Neutral Mn on the Ga site in MnRuNiGa (space group F-43m, cubic) (32-atom cell) was studied in DFT-r2SCAN, where its density of states within about 0.4 eV of the Fermi level equals 0.567 states/eV per atom, its spin polarisation near the Fermi level equals 66.84 %, its net spin moment of the cell equals 36.92 μB and its largest spin moment on one atom equals 3.647 μB.
Within DFT (LDA), substitutional Hg on the Al site (8-fold site) in Ca3Ag2Al9 (space group C2/m, monoclinic) (1 in 18) is found to have a density of states within about 0.4 eV of the Fermi level of 0.282 states/eV per atom.
A neutral missing Ta atom in TaNi6Ga (space group P4/mmm, tetragonal) (32-atom cell) was studied in DFT-r2SCAN, where its density of states within about 0.4 eV of the Fermi level equals 0.650 states/eV per atom, its spin polarisation near the Fermi level equals -34.99 %, its net spin moment of the cell equals 3.249 μB and its largest spin moment on one atom equals 0.230 μB.
Within DFT-r2SCAN, substitutional Sc on the Hf site in Hf2Mn3Ga (space group R-3m, rhombohedral) (1 in 8) is found to have a density of states within about 0.4 eV of the Fermi level of 0.881 states/eV per atom.
Mn2CoNi5 (space group P4/mmm, tetragonal) was studied in DFT-PBEsol, where its density of states within about 0.4 eV of the Fermi level equals 1.288 states/eV per atom, its spin polarisation near the Fermi level equals 21.36 % and its largest spin moment on one atom equals 2.971 μB.
Substitutional As on the Si site in BaCuAlSi2 (space group I-4m2, tetragonal) (1 in 10) was studied in DFT-r2SCAN, where its density of states within about 0.4 eV of the Fermi level equals 0.297 states/eV per atom.
Sc4AsTe3 (space group I4/mmm) was studied in DFT-HSE06, where its density of states within about 0.4 eV of the Fermi level equals 0.411 states/eV per atom.
Within DFT-HSE06, CsCl-type RhAl is found to have a density of states within about 0.4 eV of the Fermi level of 0.202 states/eV per atom.
Neutral Pd on the In site in La3Pd2CuIn3 (space group P31m, trigonal) (27-atom cell) was studied in DFT-HSE06, where its density of states within about 0.4 eV of the Fermi level equals 0.495 states/eV per atom.
Within r2SCAN+rVV10+SOC, substitutional P on the Se site in Sc2SeS (space group P63/mmc, hexagonal) (1 in 8) is found to have a density of states within about 0.4 eV of the Fermi level of 0.376 states/eV per atom.
Zr substituting for Pa in PaO2 (space group Fm-3m) (1 in 8) was studied in DFT-PBEsol, where its density of states within about 0.4 eV of the Fermi level equals 0.948 states/eV per atom.
D019 WCo3 (space group P63/mmc) was studied in DFT-HSE06, where its density of states within about 0.4 eV of the Fermi level equals 0.354 states/eV per atom, its spin polarisation near the Fermi level equals 12.43 % and its largest spin moment on one atom equals 1.190 μB.